Simulation summary

| compound | system | functional | remark | avg. phonon-defect scattering rate (ΔM only, f = 2 THz) [ns⁻¹] | avg. phonon-defect scattering rate (ΔM only, f = 3 THz) [ns⁻¹] | avg. phonon-defect scattering rate (ΔM only, f = 4 THz) [ns⁻¹] | avg. phonon-defect scattering rate (ΔM only, f = 6 THz) [ns⁻¹] | avg. phonon-defect scattering rate (ΔM only, f = 8 THz) [ns⁻¹] | avg. phonon-defect scattering rate (ΔM only, f = 12 THz) [ns⁻¹] |
|---|---|---|---|---|---|---|---|---|---|
| corundum (alumina) | tin dopant on an aluminum site, +1 charge state, 1 × 10²⁰ defects per cm³, excluding phonon scattering by free carriers | r2SCAN + T-matrix and Boltzmann transport | this method missed its lab check on dopants that give free carriers | 1.1 | 9.9 | 90 | 160 | 78 | 43 |